| crystal | symmetry | case | functional | remark | result |
|---|---|---|---|---|---|
| kagome iron monostannide | - | Ru as a dilute alloying solute | r²SCAN | it replaces Fe | heat of solution at saturation 0.16 eV; change of volume 3.7 Å³ per solute atom; solute moment 0.5 μB |
| C15 TaCo2 | Fd-3m | dilute Sr solute | r²SCAN | it replaces Ta | heat of solution at saturation 3.33 eV; change of volume 9.0 Å³ per solute atom; solute moment -0.1 μB |
| eta-AuSn4 | Ccce | Zn as a dilute alloying solute | r²SCAN | it replaces Sn | heat of solution at saturation 0.23 eV; change of volume -10.5 Å³ per solute atom |
| orthorhombic copper germanide | - | Ca as a dilute alloying solute | r²SCAN | it replaces Cu | heat of solution at saturation 2.68 eV; change of volume 18.2 Å³ per solute atom |